Formula	Symmetry	Method	Remark	Result
monoclinic Zr<sub>2</sub>Rh<sub>3</sub>Al<sub>9</sub>	C2/c	r2SCAN meta-GGA	-	bulk resistivity times mean free path along the axis where the product is largest 137 ×10⁻¹⁶ Ω m²
monoclinic C<sub>16</sub>H<sub>36</sub>Ag<sub>2</sub>N<sub>4</sub>O<sub>5</sub>	C2	r²SCAN+rVV10	-	O–H nearest-neighbor distance 0.98 Å; N–H nearest-neighbor distance 1.02 Å; C–H nearest-neighbor distance 1.09 Å; C–O nearest-neighbor distance 1.26 Å; Ag–N nearest-neighbor distance 2.17 Å
tetragonal YInBi<sub>2</sub>	P4/mmm	r²SCAN+rVV10	-	heat of formation -0.4 eV atom⁻¹
tetragonal ZrTi<sub>2</sub>Mn	P4/mmm	r2SCAN meta-GGA	metallic, and in good metals electrons carry most of the heat	bulk-to-shear modulus ratio 2.70; longitudinal elastic wave velocity (v<sub>l</sub>) 5.60 km s⁻¹; v<sub>t</sub> 2.79 km s⁻¹; Debye sound velocity v<sub>D</sub> 3.13 km s⁻¹; Debye temperature (Θ<sub>D</sub>) 365 K; lower limit of lattice thermal conductivity 0.96 W/(m·K)